First-principles data

compound & system & theory & remark & transition level below conduction band (0/-1) [eV] & transition level above valence band (0/-1) [eV] \\
\hline
interstitial O in a-InGaZnO$_{4}$ at a reduced density of 5.24 g/cm³ & peroxide site, bond lengths at q = 0: O(1)–Zn 2.11 Å, O(1)–In 2.21 Å, O(2)–Ga 1.90 Å, O(2)–In 2.25 Å & HSE06 (relaxed in HSE06) & a learned potential made the glass; not checked against measurements, and a related check on crystals missed; one site in one model & 0.82 & 1.57 \\